First-principles data

| compound | symmetry | case | method | total magnetic moment per cell [μ_B] | highest spin moment of any atom [μ_B] |
|---|---|---|---|---|---|
| trigonal ordered Mg0.5Zn0.5O | P3m1, No. 156 | neutral vacancy on the Zn sublattice, calculated in a cell of 36 atoms | BLYP | 2 | 0.288 |